- 4H-SiC, Pt interstitial, 4H polytype, charge -2, atom: Pt with 3 C at 2.03 to 2.38 Å and 5 Si at 2.15 to 2.57 Å, part of the defect: r2SCAN ΔSCF (remark: such values missed their lab check, which had only other elements) ΔE_B(Pt 4f) relative to Pt_i (q = 0) -1.30 eV, initial-state term of ΔE_B(Pt 4f) (reference: interstitial Pt, defect charge 0) -1.31 eV, final-state component of the Pt 4f CLS (vs. Pt_i with q = 0) 0.01 eV